First-principles data

Nb4N3 (#139), interstitial rhenium diffusion; DFT (r2SCAN); QB(Re, TS) from Bader charge analysis -0.79 e; local magnetic moment on Re in the transition state 0 μ_B; transition-state relaxation volume 25.1 Å³; shortest Re–N separation in the transition-state geometry 2.29 Å; shortest Re–Nb separation in the transition-state geometry 2.33 Å
CaO (Fm-3m), in tension along [111], other stresses relaxed; DFT (r2SCAN) (remark: past the first instability in r2SCAN); stored elastic energy at 20% elongation 334.9 meV atom⁻¹; stored elastic energy at 22.5% elongation 419.3 meV atom⁻¹; stored elastic energy at 25% elongation 511.2 meV atom⁻¹; stored elastic energy at 27.5% elongation 609.7 meV atom⁻¹; stored elastic energy at 30% elongation 714.2 meV atom⁻¹; stored elastic energy at 32.5% elongation 823.8 meV atom⁻¹
monoclinic HfO2 (P21/c), N on O's site next to a vacancy of O, on the O site with 3 Hf neighbours at a mean 2.08 Å and the O site with 3 Hf neighbours at a mean 2.08 Å, net spin 1 μB at charge +2 and 0 μB at charge +1, in a metastable form at charge +1; HISS (remark: one charge is never the lowest (negative U); the host also self-traps holes; such barriers missed their lab check, and real ones can be far lower); classical barrier for hole capture at charge state +1 (configuration-coordinate diagram) 0.31 eV; Marcus-theory energy barrier to hole capture, initial charge +1 0.29 eV
polar orthorhombic HfO2 (space group Pca2_1) with 6.25% of the cations replaced by La and 6.25% by Nb, biaxially strained (+2%) (001) film, single Hf28La2Nb2O64 SQS, coherent polarization reversal by exchange of the polar and nonpolar spacer layers; r2SCAN+rVV10; volume per cation at the transition state 35.17 Å³; theoretical band gap (at the transition state) 3.60 eV
Si (silicon) (#227), substitutional O on the Si site at the 90° Shockley partial dislocation, Burgers vector 1/6⟨112⟩, line along ⟨110⟩, glide plane (111), core structure: glide set, with the single-period reconstruction, one defect per 15.4 Å of line; DFT (r2SCAN) (remark: this method missed its lab check); segregation energy to the dislocation for charge state 0, sign chosen so that positive means attraction 2.55 eV
Ti2AlN (P63/mmc), Ge migration by the interstitial mechanism; DFT (r2SCAN); local magnetic moment on Ge in the transition state 0 μ_B; transition-state relaxation volume 10.7 Å³; shortest Ge–Al separation in the transition-state geometry 2.32 Å; shortest Ge–Ti separation in the transition-state geometry 2.55 Å
initially bare Mo(110), then modified (added N: 7.2 per nm²), recoil ejection of MoN from the surface, kick along the outward normal to the group MoN as a whole with ligands that it shared with its neighbours, which has 10 Mo-Mo, 1 Mo-N and 2 N-Mo bonds to the surface and whose Mo lies 1.01 Å below the highest atom, 0.84 nm² cell at 0 K, one trajectory after a recoil of 16.71 eV, the departing fragment being the kicked atoms with any ligands that hung on them, less any that have broken away; r2SCAN molecular dynamics; backward pull on the departing fragment at 92.17 fs 4.11 eV/Å; backward pull on the departing fragment at 111.72 fs 3.89 eV/Å; backward pull on the departing fragment at 132.5 fs -2.71 eV/Å; backward pull on the departing fragment at 151.83 fs 5.17 eV/Å
interstitial O near the interface of amorphous HfO2 on amorphous InGaZn4O7, 0.1 Å into the amorphous HfO2 from interface 2, bonded to 1 O at charge +2, bonded to 2 Hf + 1 In at charge -2; TASK (remark: one site in one model; the glass itself may hold the carrier; the defect moves or rebonds away from this site; not converged with the cell's size; the same calculation in HSE06 missed its lab check); thermodynamic charge-state transition energy (0/-2) measured from the valence band top of amorphous InGaZn4O7 0.62 eV